DFT results

According to HSE, a two-dimensional structure of ordered SnSe0.75Te0.25 has a computed band gap of 1.44 eV.
According to r²SCAN, Cs3Tl2GaO6 (C2/m) has a computed band gap of 1.52 eV.